Calculated properties

[OrbMol (a learned potential, on PBE0 structures)] pathway for B(OH) insertion into the H3C-GeH3 bond: insertion barrier = 131.72 kJ/mol, reaction energy = -223.84 kJ/mol, singlet-triplet gap of the attacker = 276.15 kJ/mol
[PET-MAD (a learned potential)] Σ5(310) boundary in Mo with co-segregated P (interstitial position 1) and Cl (open substitutional position): segregation energy per defect = -1.74 eV, boundary energy = -1.90 J/m², excess volume = 1.82 Å
[OrbMol (a learned potential, on PBE0 structures)] pathway for CHCl insertion into the H3Ge-PH2 bond: binding energy of the complex = 159.25 kJ/mol, insertion barrier = -104.07 kJ/mol, reaction energy = -325.98 kJ/mol
[r²SCAN] Al_Si at the a-Ti0.50Si0.50/Si contact (plane 5, site 3, 4 Si neighbours, wide sample 3): volume added by the dopant = 3.29 Å³, energy left once the dopant is taken out = 0.00017 eV, volume change left once the dopant is taken out, in size = 0.28 Å³
[r2SCAN (our DFT code, on a learned potential's structure)] Cu Σ11(113) GB with C segregated to interstitial site 1 in a 2× supercell: specific resistance = 0.5278 fΩ m²
[PET-MAD (a learned potential)] Σ3(111) GB in Ir with S segregated to the large-volume substitutional site in a 2-fold supercell: segregation energy per defect = -1.21 eV, boundary energy = -1.41 J/m², excess volume = 1.19 Å
[PET-MAD (a learned potential)] Σ9(221) grain boundary in Cu with S in hole 1 and its roomy atom taken out: segregation energy per defect = -0.499 eV, boundary energy = 1.03 J/m², excess volume = 1.05 Å
[PET-MAD (a learned potential)] Σ11(113) grain boundary in Ir with F for its roomy atom and B for its tight atom, in a 2-fold cell: segregation energy per defect = -0.397 eV, boundary energy = -0.0662 J/m², excess volume = 1.25 Å
[r2SCAN (VASP, relaxed)] As-doped a-Ti0.33(Si,Ge)0.67/Si0.5Ge0.5 contact (sample 3, dopant on Ge site 3 in plane 3, with 3 Ge and 1 Si neighbors): segregation energy from the bulk = -0.317 eV, shift of the electron barrier = -0.755 eV, volume added by the dopant = 0.135 Å³
[r2SCAN (our DFT code, on VASP's structure)] Ga_Si at the a-Ti0.50Si0.50/Si contact (sample 15, plane 2, site 4, neighbours: 1 Ti, 4 Si): segregation energy from the bulk = -0.874 eV, shift of the electron barrier = 0.154 eV
[HSE] Ge migration along the O–Si⁴⁺–O path in a-SiO2 containing an oxygen vacancy (around site 9, Si–O–Si angles 118° and 126°): formation energy relative to the atom in crystalline Si = 6.75 eV, energy change in the hop = -1.31 eV, migration barrier = 0 eV
[r2SCAN (VASP)] +4%-strained aluminum (111) surface with adsorbed O atoms: O adsorption energy at 1/4 ML = -4.49 eV, O adsorption energy from 1/4 to 1/2 ML = -5.07 eV, change in work function at 1/4 ML = 0.12 eV, upright O vibration at 1/4 ML = 394 cm⁻¹
[HSE06 (VASP, on relaxed structures)] Si diffusion hop via the Si³⁺-O-Si⁴⁺ bridge in Si(110)/SiO2 interface model A (across 1, ∠Si-O-Si = 125°) at a strain of -0.1%: formation energy relative to the atom in crystalline Si = 3.40 eV, energy change in the hop = 0.0722 eV, migration barrier = 0.101 eV
[LDA (SIESTA, unrelaxed, minimal basis)] Σ5 (210) symmetric tilt grain boundary in iridium: specific resistance = 0.2543 fΩ m²
[r2SCAN (VASP, relaxed)] Na migrating along O-Si⁴⁺-O in a-SiO2 (model D, around site 18, Si-O-Si angles 116° and 148°): energy change in the hop = 0.421 eV, migration barrier = 3.64 eV
[PET-MAD (a learned potential, unrelaxed)] a-Ni0.50Si0.50/Si (contact sample 1, dopant: Al_Si, plane 2, site 1, NN: 4 Si): segregation energy from the bulk = -0.15 eV
[OrbMol (a learned potential, on PBE0 structures)] the insertion of Si(OH)2 into H3Ge-OH: binding energy of the complex = 27.13 kJ/mol, insertion barrier = 5.10 kJ/mol, reaction energy = -213.02 kJ/mol
[r2SCAN (VASP, relaxed)] P for Ge in plane 2 (site 1, with 4 Ge as neighbours) at a contact of amorphous Ti0.50Ge0.50 on Ge, sample 1: segregation energy from the bulk = -0.41 eV, shift of the electron barrier = -0.282 eV, volume added by the dopant = -1.58 Å³
[kinetic Monte Carlo on the mean of r2SCAN and BEEF-vdW] oxygen on Zr(0001), after 1 L of O2 at 300 K: oxygen coverage = 0.17 ML
[r²SCAN] a (11-21) grain boundary in Ru with O in hole 3: segregation energy per defect = -0.87 eV, boundary energy = 0.355 J/m², excess volume = 0.446 Å, specific resistance = 0.7608 fΩ m²
[CCSD(T) (Psi4, jul-cc-pV(D+d)Z)] the insertion of AlCl into H3Si-GeH3: insertion barrier = 135.26 kJ/mol, reaction energy = -57.11 kJ/mol, singlet-triplet gap of the attacker = 287.67 kJ/mol
[PET-MAD (a learned potential)] a (20-23) grain boundary in Ru with S in hole 1 and C in hole 3 and S for its roomy atom and its tight atom taken out: segregation energy per defect = -1.09 eV, boundary energy = 0.402 J/m², excess volume = 1.42 Å
[BEEF-vdW (Quantum ESPRESSO)] O2 on a monolayer of Zn on Os(0001), with oxygen at 1/4 ML: O2 dissociation barrier = 0.00 eV, O2 dissociative adsorption energy = -3.33 eV
[PET-MAD (a learned potential)] B diffusion hop along (CH2)_O–Si⁴⁺–(CH2)_O in Si(110)/SiO2 interface model A at a strain of -1.2% (around site 42, ∠Si–O–Si = 164° and 121°): energy change in the hop = 1.57 eV, migration barrier = 1.91 eV
[PET-MAD (a learned potential)] atomic oxygen on the Al monolayer supported on Mo(110) at a strain of -4.8%: O adsorption energy at 1/4 ML = -5.04 eV, O adsorption energy from 1/4 to 1/2 ML = -4.91 eV, O adsorption energy from 1/2 to 1 ML = -5.83 eV, upright O vibration at 1/4 ML = 401 cm⁻¹
[HSE06 (Psi4)] pathway for AlCl insertion into the H3Si-NHSiH3 bond: binding energy of the complex = 14.15 kJ/mol, insertion barrier = 60.62 kJ/mol, reaction energy = -121.91 kJ/mol
[HSE06 (VASP, on relaxed structures)] boron diffusion step along Si³⁺-O-Ge, with germanium in place of Si⁴⁺, at a rough interface between (001) silicon and SiO2 strained by +0.4% (crossing 28, Si-O-Si bond angle of 163°): energy change in the hop = -0.609 eV, migration barrier = 0.645 eV
[RPA (VASP)] oxygen on Ti(0001) at +3% strain: O adsorption energy at 1/4 ML = -6.03 eV
[HSE06+SOC] S_Ge at film site 8 of the a-Ti0.62(Si,Ge)0.38/Si0.5Ge0.5 contact (9-fold Ti coordination, sample 3): segregation energy from the bulk = -3.05 eV, shift of the electron barrier = -0.0841 eV
[kinetic Monte Carlo on r2SCAN (VASP)] O/W(110) after exposure to 30 L of O2 at 200 K: oxygen coverage = 0.59 ML
[PET-MAD (a learned potential)] oxygen on Pt(111) at -2% strain: O adsorption energy at 1/4 ML = -1.95 eV, O adsorption energy from 1/4 to 1/2 ML = -1.13 eV, O adsorption energy from 1/2 to 1 ML = 0.182 eV, upright O vibration at 1/4 ML = 475 cm⁻¹
[r2SCAN (VASP, relaxed, spin orbit: False)] a-Ti0.50Si0.50/Si (contact sample 7, dopant: Sb_Si, plane 3, site 1, NN: 4 Si): segregation energy from the bulk = 0.034 eV, shift of the electron barrier = -0.384 eV, volume added by the dopant = 8.40 Å³